DFT results

With r2SCAN+U, we obtain for Ge1 Mn1 O5 Sr1 (space group No. 164) a mass density of 4.32 g/cm3 and an energy above the lowest-energy combination of other phases of 228 meV/atom. Calculations on ZrMn2Pd3 (space group P-3m1) with r²SCAN yield an E_f of -0.53 eV atom⁻¹. Calculations on As4 Co1 Ni3 Sc1 (space group No. 194) with r2SCAN+rVV10 yield a volume per atom of 15.1 Å³ per atom. With r²SCAN, we obtain for C1 Cr2 N1 (space group No. 194) a frequency of the lowest-lying optic mode at the zone centre of 161 cm-1 and a frequency of the highest optical mode at q = 0 neglecting LO–TO splitting of 679 cm-1. With r2SCAN+U, we obtain for Ge1 O3 Ti2 (space group No. 36) a magnetic moment per atom of 0.00 μB per atom. With r²SCAN, we obtain for Co3 Ga2 Rh1 V2 (space group No. 224) a magnetic moment per atom of 0.50 μB per atom. Calculations on Al1 Fe3 Mn1 O24 Sc3 Y8 (space group No. 9) with r²SCAN yield a largest atom-resolved magnetic moment of 3.85 μB, a magnetization of 0.00 T and an energy of the lowest non-ferromagnetic order relative to the ferromagnetic state of -141 meV per magnetic atom. Calculations on Hf1 O6 Sn2 (space group No. 60) with r2SCAN+rVV10 yield a calculated lowest direct bandgap of 3.10 eV. Calculations on Ac1 Li2 O6 V2 (space group No. 123) with r²SCAN yield a volume per atom of 10.9 Å³ per atom. Calculations on O5 Pd3 Sn1 (space group No. 65) (nonmagnetic calculation) with r2SCAN+rVV10 yield an E_f of -0.99 eV atom⁻¹. Calculations on Sr3RhO5 (space group P21/m) with r²SCAN yield a calculated energy band gap of 0.00 eV. With r²SCAN, we obtain for SrZr2NbN5 (space group P63/mmc) an E_f of -1.41 eV atom⁻¹. Calculations on In2Se2S (space group Cc) with r2SCAN+rVV10 yield a bulk elastic modulus of 28 GPa. Calculations on Cs1 O14 Os3 W2 (space group No. 166) with r2SCAN+U yield a bulk elastic modulus of 37 GPa. Calculations on Ba1 Mn1 Nb4 O8 (space group No. 83) with r²SCAN (remark: the magnetic order is undecided) yield a largest atom-resolved magnetic moment of 2.77 μB, a magnetization of 0.00 T and an unsigned degree of spin polarisation at EF of 0.00 %. With r²SCAN, we obtain for BaB2C2 (space group I4/mcm) an E_f of -0.30 eV atom⁻¹. With r2SCAN+rVV10, we obtain for the (001) surface of CaSnN2 (space group I-42d) a work function φ of 3.41 eV. With GW (G0W0@HSE06), we obtain for Pt12(BF4)(PO4)(SO4)10 (space group P2) (start: HSE06) a calculated energy band gap of 3.18 eV. Calculations on CsCl-type RbBr (space group Pm-3m) with AFQMC on cohesion (with the RPA's size correction) yield an AFQMC cohesive energy of 3.10 eV atom⁻¹ and a correlation share of E_coh of 28 %. In the lab, RbBr (Fm-3m) shows a cohesive energy of 140.8 kcal/mol. Calculations on In1 O5 Si1 Tb1 (space group No. 15) with r²SCAN yield a mass density of 5.96 g/cm3 and an energy above the lowest-energy combination of other phases of 51 meV/atom. With r2SCAN+rVV10, we obtain for Ge2 Mg1 Se5 (space group No. 9) a calculated energy band gap of 1.39 eV. Calculations on Hg1 I2 In2 Te3 (space group No. 5) with r2SCAN+rVV10 yield a modulus of rigidity (G) of 9 GPa and a Young's modulus of 24 GPa. With r²SCAN, we obtain for B3 N5 Sc2 (space group No. 14) a calculated lowest direct bandgap of 0.78 eV. Calculations on Be2V(PO4)2 (space group P-3) with r2SCAN+U yield a modulus of rigidity (G) of 77 GPa and a Young's modulus of 195 GPa. With G0W0@r2SCAN, we obtain for F6 H1 Na1 Ti1 (space group No. 2) a minimum over k of Ec(k) − Ev(k) in r2SCAN-based G0W0 of 9.31 eV and a difference between the direct and fundamental band gaps (G0W0 from r2SCAN) of 0.01 eV. With r²SCAN, we obtain for Al1 Nb1 Ti4 (space group No. 65) a bulk elastic modulus of 128 GPa. With r²SCAN, we obtain for Fe8 Nb3 Zn1 (space group No. 156) a modulus of rigidity (G) of 84 GPa and a Young's modulus of 214 GPa. Calculations on Hf1 Nb2 O7 (space group No. 8) with r2SCAN+rVV10 yield a mass density of 5.64 g/cm3 and a cohesive energy of the solid of 7.17 eV atom⁻¹. Calculations on MgZr2SnO6 (space group P21/c) with r2SCAN+rVV10 yield a calculated energy band gap of 1.05 eV. Calculations on Mo1 O6 V1 Y2 (space group No. 14) with r2SCAN+U yield an E_f of -3.12 eV atom⁻¹. Calculations on NaAlTe2 (space group C2/c) with r²SCAN yield a mass density of 4.04 g/cm3 and a cohesive energy of the solid of 3.14 eV atom⁻¹. With HSE, we obtain for Mg2OF2 (space group R-3m) a calculated energy band gap of 7.06 eV.